Formula & Space group & Case & Theory & Remark & Result \\
\hline
dissociation of adsorbed SiHCl$_{3}$ into adsorbed SiCl$_{3}$ and H on the Cl-covered, Si-terminated Mo$_{3}$Si(110) surface (8.9 Cl nm⁻²) & - & 1.35 nm² surface supercell & RPBE//rev-vdW-DF2 & the layer rearranges into a higher form than its reference, and a lower one may exist; DFT didn't follow the whole path; the reactant is unbound in this method, so this means little & forward activation barrier from the adsorbed reactant 4.32 eV \\
oxygen vacancy, amorphous InGaZnO$_{4}$, 270 K/ps cooling & - & E$_{F}$ at the CBM, referenced to ½O$_{2}$ & HSE06 (relaxed in HSE06) & a learned potential made the glass; not checked against measurements & inter-sample standard deviation of the lowest formation energy plus the long-range migration barrier, charge state +2 0.20 eV \\
pristine Pt(111) & - & C atom (in C11H10Co2O5; bonded to O and Co, and to Pt of the surface; one of 3 alike) of the adsorbed product of the step CCTBA → CO* + C11H10Co2O5* (CCTBA dissociates at its Co-C bond), surface coverage 0.94 nm⁻² & PBEsol ΔSCF on r2SCAN+rVV10 geometries & its lab check passed, but had no case like this; the program warned about the relaxation's electronic state; the product may have lower forms & E$_{B}$(C 1s) (E$_{F}$ = 0, calibrated to one experimental line) 285.87 eV \\
CF$_{4}$ on the fluorinated anatase TiO$_{2}$(101) surface, terminal F 5.2 nm⁻², bridging F 5.2 nm⁻² & - & adsorbed without dissociation, 0.86/nm² & RPBE-D3//r2SCAN+rVV10 & not checked against measurements & adsorbate binding energy E$_{b}$ (more negative = stronger binding) -0.12 eV \\
gaseous Te(tBu)Cl & - & name: (tert-butyl)chlorotellurium & ωB97X-D3(BJ) & - & Te(center)–C(ligand) distance 2.149 Å; Te–Cl distance 2.331 Å; C–Te–Cl valence angle 96 degrees \\
HNMe2 adsorbed on GaN(10-10), with one F on each top Ga and one H on each top N & - & adsorbed without dissociation, 1.01/nm² & r2SCAN+rVV10 & - & net atoms-in-molecules (Bader) charge on the adsorbate 0.12 e; VL shift upon adsorption -0.79 eV \\
amorphous In-Ga-Zn-O (In:Ga:Zn = 1:3:2) & - & O atom (bonded to 1 In, 1 Ga and 1 Zn; 3.64 Å from the defect) at an O vacancy (charge +2; the missing O was bonded to 2 In and 1 Ga; nearest metals In at 2.2 Å, Ga at 2.8 Å, In at 3.0 Å, Zn at 3.2 Å and Ga at 3.3 Å) & LAK on r2SCAN geometries & such values missed their lab check; a learned potential made the glass & ¹⁷O C_Q 4.10 MHz \\
Al$_{7}$BN$_{8}$ & Cm & Li$_{\mathrm{Al}}$, ordered alloy, Wyckoff position 4b coordinated by 4 N atoms at 1.90 Å on average, in the growth limit that minimizes the defect formation energy, with Li and Al chemical potentials of -0.66 and -2.23 eV referenced to the pure elements & r2SCAN with HSE06 band edges & a lower state may be missing; the host itself is unstable; the chemical potentials are unsure; an unsure finite-size correction; not checked against measurements & formation energy in the +4 charge state with the Fermi level at the valence band maximum 1.16 eV \\